Computed values

| Compound | Case | Functional | Remark | Result |
|---|---|---|---|---|
| HCOOH on 1 ML fcc-site H preadsorbed on Co(0001) | not dissociated, surface concentration 1.19E14 cm-2 | rev-vdW-DF2 | not checked against measurements; at best metastable, as a reacted form is lower in r2SCAN+rVV10 | adsorbate binding energy Eb (more negative = stronger binding) -0.22 eV |
| AlCpI2 adsorbed on Al/Sc-terminated Al3Sc(111) | - | rev-vdW-DF2 | this method missed its lab check | adsorption energy ΔE_ads (exothermic negative) -2.46 eV; formation energy referenced to solid Al and gas-phase CH4, HI and H2 1.43 eV |
| Al(N(CH3)2)2Br adsorbed on the Al-terminated γ-TiAl(110) surface | - | rev-vdW-DF2 | this method missed its lab check | adsorption energy ΔE_ads (exothermic negative) -2.87 eV; energy of formation from Al(s), HBr(g), CH4(g), NH3(g) and H2(g) -0.68 eV |
| GeH4 adsorbate on a clean bixbyite Y2O3(111) slab | not dissociated, surface concentration 0.52E14 cm-2 | rev-vdW-DF2//r²SCAN+rVV10 | not checked against measurements | adsorbate binding energy Eb (more negative = stronger binding) -0.38 eV |
| pyrrole adsorbed on bare Rh(111) | coverage 1.01 per nm², intact | rev-vdW-DF2 | the same calculation in r2SCAN+rVV10 missed its lab check | adsorbate binding energy Eb (more negative = stronger binding) -2.05 eV |
| H adatom on a bare Ni(100) slab | 1.04 adsorbates per nm² | vdW-DF2 | the same calculation in r2SCAN+rVV10 missed its lab check | adsorbate binding energy Eb (more negative = stronger binding) -2.55 eV; ΔE_ads relative to ½ H2(g) -0.10 eV |
| adsorbed HBr on the hydroxylated (-111) surface of monoclinic HfO2, with 2.3 terminal and 2.3 bridging OH groups per nm² | not dissociated, surface concentration 0.76E14 cm-2 | RPA+rSE@PBEsol//r²SCAN+rVV10 | not checked against measurements; at best metastable, as a reacted form is lower in r2SCAN+rVV10 | adsorbate binding energy Eb (more negative = stronger binding) -0.57 eV |
| CH3CH2CH2CH3 adsorbate on a Ni/Si-terminated NiSi(010) slab (bulk axes b < a < c) | - | RPBE//rev-vdW-DF2 | the same calculation in rev-vdW-DF2 missed its lab check | adsorption energy ΔE_ads (exothermic negative) 0.26 eV; reaction energy of formation from gaseous CH4 and gaseous H2 2.65 eV |
| HF adsorbed on Ir(211) precovered with 3.7 N per nm² | 1.09 nm² cell | RPBE//rev-vdW-DF2 | the same calculation in rev-vdW-DF2 missed its lab check on clean surfaces | adsorption energy ΔE_ads (exothermic negative) -0.03 eV; change in adsorption energy relative to the clean surface (positive = weaker binding) 0.00 eV |
| Hf(MeCp)2Me(OMe) adsorbed on Si0.5Ge0.5(100)-(2×1), with one H on each dimer atom | not dissociated, surface concentration 0.41E14 cm-2 | r²SCAN+rVV10 | not checked against measurements; one random arrangement of the alloy | adsorbate binding energy Eb (more negative = stronger binding) -0.64 eV |
| acetylacetone (enol) adsorbed on fluorinated rutile SnO2(110), with 4.7 terminal F and 4.7 bridging F per nm² | not dissociated, surface concentration 0.78E14 cm-2 | HSE06-D3//r²SCAN+rVV10 | not checked against measurements; depends on the slab's thickness | adsorbate binding energy Eb (more negative = stronger binding) -0.86 eV |
| ZnEt2 adsorbed on bare InP(110) | not dissociated, surface concentration 0.68E14 cm-2 | ωB97M-V//r²SCAN+rVV10 | the same calculation in r2SCAN+rVV10 missed its lab check | adsorbate binding energy Eb (more negative = stronger binding) -1.17 eV |
| 1,2,4-triazole adsorbed on amorphous SiO2 with 4.1 OH per nm² | not dissociated, surface concentration 0.69E14 cm-2 | rev-vdW-DF2//r²SCAN+rVV10 | the same calculation in r2SCAN+rVV10 missed its lab check; distant slab atoms move, so it may depend on the cell's size; one small patch, and a learned potential made the glass; the surface is metastable, as it has a lower form | adsorbate binding energy Eb (more negative = stronger binding) -1.17 eV |
| SiMe3(OH) adsorbed on Si(100)-(2×1), with one OH and one H on each dimer, and every OH on the same side of the row | coverage 0.85 per nm², intact | HSE06-D3//r²SCAN+rVV10 | not checked against measurements | adsorbate binding energy Eb (more negative = stronger binding) -0.89 eV |
| Cl adatom on Mo(321) | - | rev-vdW-DF2 | this method missed its lab check | adsorption energy ΔE_ads (exothermic negative) -4.70 eV; reaction energy of formation from gaseous HCl and gaseous H2 -2.42 eV |
| SO2 on an otherwise clean Ru(0001) surface | not dissociated, surface concentration 0.99E14 cm-2 | r²SCAN+rVV10 | this method missed its lab check | adsorbate binding energy Eb (more negative = stronger binding) -2.51 eV |
| SiCl4 adsorbed on AlN(10-10), with one OH on each top Al and one H on each top N | coverage 1.08 per nm², intact | rev-vdW-DF2//r²SCAN+rVV10 | not checked against measurements; the surface is metastable, as it has a lower form; at best metastable, as a reacted form is lower in r2SCAN+rVV10 | adsorbate binding energy Eb (more negative = stronger binding) -0.43 eV |
| Al(N(CH3)2)2(Me-AMD) adsorbed on the Al/Ni-terminated NiAl(110) surface | Me-amd: N,N'-dimethylacetamidinate | RPBE//rev-vdW-DF2 | the same calculation in rev-vdW-DF2 missed its lab check | adsorption energy ΔE_ads (exothermic negative) 0.03 eV; formation energy referenced to solid Al and gas-phase CH4, NH3 and H2 8.75 eV |
| SiCl2 adsorbed on Si/Ti-terminated Ti5Si3(0001) | - | RPBE//rev-vdW-DF2 | the same calculation in rev-vdW-DF2 missed its lab check; the program warned about an electronic state; some starts fell apart, so it may be short-lived | adsorption energy ΔE_ads (exothermic negative) -2.58 eV; formation energy referenced to gas-phase HCl, SiH4 and H2 -2.66 eV |
| AlEt3 adsorbed on a free monolayer of h-BN | not dissociated, surface concentration 0.74E14 cm-2 | RPBE-D3//r²SCAN+rVV10 | not checked against measurements; counts from the monomer, though the vapour can be largely dimers | adsorbate binding energy Eb (more negative = stronger binding) -0.65 eV |
| SiH4/diamond(100)-2×1 (bare, symmetric dimers) | not dissociated, surface concentration 0.99E14 cm-2 | RPA@PBEsol//r²SCAN+rVV10 | not checked against measurements; at best metastable, as a reacted form is lower in r2SCAN+rVV10 | adsorbate binding energy Eb (more negative = stronger binding) -0.16 eV |
| chd adsorbed on Si-terminated tetragonal MoSi2(112) | chd: 1,3-cyclohexadiene | RPBE//rev-vdW-DF2 | the same calculation in rev-vdW-DF2 missed its lab check | adsorption energy ΔE_ads (exothermic negative) -0.87 eV; reaction energy of formation from gaseous CH4 and gaseous H2 6.39 eV |
| SiH3(NiPr2) adsorbed on OH-terminated amorphous Al2O3 (7.2 OH nm⁻²) | not dissociated, surface concentration 0.90E14 cm-2 | HSE06-D3//r²SCAN+rVV10 | not checked against measurements; one small patch, and a learned potential made the glass; the surface is metastable, as it has a lower form | adsorbate binding energy Eb (more negative = stronger binding) -1.05 eV |
| iPrOH adsorbed on bare monoclinic ZrO2(-111) | not dissociated, surface concentration 0.75E14 cm-2 | rev-vdW-DF2//r²SCAN+rVV10 | - | adsorbate binding energy Eb (more negative = stronger binding) -1.39 eV |